Computed values

Formula	Space group	Theory	Calculated smallest direct gap [eV]
orthorhombic ClF3	Cmc21, No. 36	HSE06+D3(BJ)	4.760